LAK on r²SCAN geometries gives an O vacancy (charge +1; the missing O was bonded to 2 In and 2 Zn; nearest metals In at 1.9 Å, In at 2.2 Å, Zn at 2.4 Å, Zn at 3.1 Å and Zn at 3.6 Å) in a-InGaZnO$_4$ at a low density of 5.53 g/cm³ (remark: not checked against measurements; a learned potential made the glass; this form is never the stable one in HSE06) a standard deviation of the full EPR spectrum due to In, Ga and H hyperfine splittings of 288.7 mT, a root-mean-square width of the entire electron spin resonance spectrum arising from indium, gallium and hydrogen hyperfine interactions (neglecting the nucleus that broadens it most) of 98.5 mT and a spin participation number divided by the number of atoms in the cell (N ≈ 170) of 0.059.